Calculated properties

Sc$_{2}$Ir$_{6}$C (#225)
functional: r2SCAN
formation energy: -0.66 eV/atom